Computed values

| compound | symmetry | case | method | remark | result |
|---|---|---|---|---|---|
| CuFeSbAsO$_{6}$ | R3, No. 146 | - | EV93 | - | magnetic moment 0.3 Bohr magnetons per atom |
| Ga5PSb4 | I-4 | Ge substituting for Ga (next to 4 Sb), 1 in 20 | hybrid DFT (HSE06) | - | calculated maximum gap around the Fermi energy 0.832 eV; calculated energy gap between occupied and unoccupied states 0.000 eV |
| ScTaFe4 | F-43m | neutral Sc vacancy, 24-atom cell | SOGGA | - | density of states N(E) averaged over approximately E$_{F}$ ± 0.4 eV 0.879 states/eV per atom; spin polarization near E$_{F}$ 1.49 %; net spin magnetisation per cell 24.39 Bohr magnetons; largest on-site spin moment 1.987 Bohr magnetons |
| Ni$_{2}$PtFe | P4/mmm, No. 123 | Vac$_{Fe}^{0}$ center, 32-atom cell | r2SCAN+rVV10 | - | density of states N(E) averaged over approximately E$_{F}$ ± 0.4 eV 0.547 states/eV per atom; spin polarization near E$_{F}$ -51.16 %; net spin magnetisation per cell 38.76 Bohr magnetons; largest on-site spin moment 3.388 Bohr magnetons |
| MgCdHg2Se4 | P-1 | - | PET-OMat-S (machine-learned potential) | doubtful: it relaxed to a cell whose proportions differ from the given one's by over 8% | θ$_{D}$ from the mean sound velocity 116.2 K |
| YKFr$_{2}$Br$_{6}$ | Fm-3m, No. 225 | (110) facet, 12.4 Å film | DFT (r2SCAN) | - | valence band maximum below the vacuum level 6.5 eV |
| VMgO$_{3}$ | Cmcm, No. 63 | - | DFT (r2SCAN) | - | a-axis length 5.247 Å; b 10.11 Å; c 5.225 Å |
| K$_{2}$SCl$_{6}$ | C2/m, No. 12 | - | mBEEF | doubtful | CBM effective mass 0.61 m₀ |
| MoTa | I4/mmm, No. 139 | (110) facet, 11.2 Å film | DFT (PBEsol) | - | density of states N(E) averaged over approximately E$_{F}$ ± 0.2 eV 1.059 states/eV per atom |
| Cu$_{2}$CaSrP$_{2}$ | P-3m1, No. 164 | Ca$_{Cu}^{0}$ center, 24-atom cell | AM05 | - | density of states N(E) averaged over approximately E$_{F}$ ± 0.4 eV 0.318 states/eV per atom |
| TiZrN | C2/m, No. 12 | (001) facet, 4.9 Å film | PBEsol+DMFT | - | largest screened d-shell local moment in the paramagnetic phase 0.156 Bohr magnetons; largest instantaneous d-shell magnetic moment 1.474 Bohr magnetons |
| AgPt$_{4}$La | F-43m, No. 216 | Zn$_{Ag}$ center, 1 in 8 | hybrid DFT (HSE06) | - | density of states N(E) averaged over approximately E$_{F}$ ± 0.4 eV 0.396 states/eV per atom |
| AgGaSe2O8 | C2/m | neutral Ag-on-Ga antisite, 48-atom cell, from the pure elements | MACE-MPA-0+D3(BJ) (machine-learned potential) | - | defect formation energy 4.8 eV |
| Cd$_{2}$OSe | I-42d, No. 122 | (110) facet, 5.9 Å film | hybrid DFT (HSE06) | - | electron affinity χ 4.1 eV |
| GaInB$_{2}$As$_{4}$ | P1, No. 1 | (010) facet, 7.4 Å film | BEEF-vdW | - | calculated direct gap E$_{g}$,dir 0.917 eV |
| Cu$_{3}$CaSiGe$_{3}$O$_{12}$ | R-3, No. 148 | - | DFT (PBEsol) | - | magnetic moment 0.1 Bohr magnetons per atom |
| AlInN$_{2}$ | P3m1, No. 156 | Al$_{In}^{0}$ center, 36-atom cell, from the pure elements | PET-OMat-S (machine-learned potential) | - | defect formation energy -3.2 eV |
| In7GaSe8 | R3m | sheet, 1 layer | rev-vdW-DF2 | doubtful: it includes the strain energy of another functional's geometry | E$_{f}$ -0.4 eV/atom |
| In$_{4}$N$_{2}$PAs | P3m1, No. 156 | Te$_{P}$ center, 1 in 4 | DFT (r2SCAN) | - | density of states N(E) averaged over approximately E$_{F}$ ± 0.4 eV 0.089 states/eV per atom |
| Al$_{5}$Cu$_{2}$Ni$_{2}$Co | P4mm, No. 99 | Zn$_{Cu}$ center (next to 8 Al, 5 Cu and 1 Ni), 1 in 8 | DFT (r2SCAN) | - | a-axis length 2.892 Å; c 14.63 Å; avg. dopant–NN distance (14 neighbors) 2.750 Å; volume change per atom 0.751 % |
| TlAgO$_{2}$ | R-3m, No. 166 | (11-20) facet, 12.0 Å film | SevenNet-0 (machine-learned potential) | - | γ$_{surf}$ 0.5 J/m^2 |
| SnCu$_{5}$ | R32, No. 155 | - | DFT (PBEsol) | - | optical reflectivity at a wavelength of 589 nm 65.75 %; refractive index n (λ = 589 nm) 1.655; imaginary refractive index (193 nm) 1.883 |
| Sn$_{2}$GaIn$_{6}$ | C2/m, No. 12 | (001) facet, 10.1 Å film | DFT (r2SCAN) | - | density of states N(E) averaged over approximately E$_{F}$ ± 0.2 eV 0.349 states/eV per atom |
| Al$_{2}$Ga$_{3}$InAs$_{6}$ | P1, No. 1 | Hg$_{In}$ center, 1 in 4 | DFT (r2SCAN) | - | a-axis length 4.042 Å; b 7.041 Å; c 10.77 Å; avg. dopant–NN distance (4 neighbors) 2.588 Å; volume change per atom -0.157 % |